Compound & Space group & Functional & E$_f$ [eV/atom] \\
\hline
EuF6KLa & #174 & r2SCAN meta-GGA & -4.05 \\
LaPS & P2$_1$/m & r²SCAN+rVV10 & -1.92 \\